DFT results

Calculations on RbAgCdTe2 (rubidium silver cadmium telluride) (I-4m2) with mBEEF (remark: doubtful) yield a mh* (harmonic average over directions) of 0.972 m_0. With HSE, we obtain for SrSnSeO6 (P312) (lattice fixed to that of CaSnSeO6) a computed minimum direct band gap of 4.637 eV.